HgMgI4 in P2_1/m, neutral vacancy on the Mg sublattice, 24-atom supercell
functional: PBE+D3(BJ)
average outward relaxation of the first-neighbor shell around the defect: -0.265 Å
maximum change in position of a host atom: 1.681 Å

SnCs2BrI5 in I4mm, neutral vacancy on the I sublattice (site 2 of 2), 36-atom supercell
functional: PBEsol
average outward relaxation of the first-neighbor shell around the defect: 0.240 Å
maximum change in position of a host atom: 0.240 Å

SnGe3Si2N8 in Pm, neutral vacancy on the N sublattice (site 1 of 8), 28-atom supercell
functional: r²SCAN
average outward relaxation of the first-neighbor shell around the defect: -0.123 Å
maximum change in position of a host atom: 0.608 Å

GeSi2 in P3m1, neutral vacancy on the Ge sublattice (next to 4 Ge), 36-atom supercell
functional: LDA
average outward relaxation of the first-neighbor shell around the defect: -0.452 Å
maximum change in position of a host atom: 0.495 Å

Ge3SSeTe in P3m1, neutral Se vacancy, 24-atom cell
functional: PBEsol
average outward relaxation of the first-neighbor shell around the defect: -0.219 Å
maximum change in position of a host atom: 0.800 Å

ReAgO4 in I4_1/a, neutral vacancy on the O sublattice, 24-atom supercell
functional: r²SCAN
average outward relaxation of the first-neighbor shell around the defect: -0.025 Å
maximum change in position of a host atom: 1.440 Å

TiZrN2 in R-3m, neutral Zr-on-Ti antisite defect, 28-atom supercell
functional: LDA
average outward relaxation of the first-neighbor shell around the defect: 0.060 Å
maximum change in position of a host atom: 0.061 Å

HfTa2NbC3 in R3m, neutral Nb-on-Ta antisite (6-fold site), 28-atom cell
functional: PBE
average outward relaxation of the first-neighbor shell around the defect: 0.012 Å
maximum change in position of a host atom: 0.014 Å

Ti2ZrHfS8 in P3m1, neutral Zr-on-Ti antisite defect (site 2 of 2), 36-atom supercell
functional: PBE+D3(BJ)
average outward relaxation of the first-neighbor shell around the defect: 0.094 Å
maximum change in position of a host atom: 0.096 Å

WC-type NbN in P-6m2, neutral N vacancy, 36-atom cell
functional: PBEsol
average outward relaxation of the first-neighbor shell around the defect: 0.011 Å
maximum change in position of a host atom: 0.016 Å

MnKCsH6 in F-43m, neutral vacancy on the H sublattice, 36-atom supercell
functional: PBEsol
average outward relaxation of the first-neighbor shell around the defect: 0.197 Å
maximum change in position of a host atom: 0.274 Å

CSi5 in P-6m2, neutral vacancy on the C sublattice, 36-atom supercell
functional: r²SCAN
remark: doubtful: a label or description may not fit the structure that was computed
average outward relaxation of the first-neighbor shell around the defect: -0.230 Å

WMoRu6 in P-6m2, neutral W-on-Ru antisite (site 1 of 2), 24-atom cell
functional: PBEsol
average outward relaxation of the first-neighbor shell around the defect: 0.019 Å
maximum change in position of a host atom: 0.100 Å

Ga2In2S3Se in P3m1, neutral Se-on-Ga antisite defect (site 2 of 2), 32-atom supercell
functional: PBE+D3(BJ)
average outward relaxation of the first-neighbor shell around the defect: 0.241 Å
maximum change in position of a host atom: 0.809 Å

Li2CSe3 in P6_3/mcm, neutral vacancy on the Se sublattice, 36-atom supercell
functional: PBE
average outward relaxation of the first-neighbor shell around the defect: 0.552 Å
maximum change in position of a host atom: 1.260 Å

Mg2SnSiN4 in I-4, neutral Mg vacancy (site 2 of 2), 32-atom cell
functional: PBE
average outward relaxation of the first-neighbor shell around the defect: 0.198 Å
maximum change in position of a host atom: 0.199 Å